DFT results

With r²SCAN+rVV10, we obtain for the reaction Ru(dmbd)(CO)3 → Ru(dmbd)(CO)2* + CO* (Ru(dmbd)(CO)3 = tricarbonyl(2,3-dimethylbutadiene)ruthenium) at a full inhibitor layer of acetylacetone (enol) (bound by Hacac → C5H7O2* + ½ H2; 2.7 per nm²) on bare copper(111) (slab cell with a surface area of 1.48 nm²) (remark: the inhibitors move aside, over an unknown barrier) an atoms-in-molecules (AIM) charge of the reacting Cu atom at the transition state of 0.08 e, an atoms-in-molecules (AIM) charge of the reacting Ru atom at the transition state of 0.67 e and an atoms-in-molecules (AIM) charge of the reacting C atom at the transition state of 0.66 e.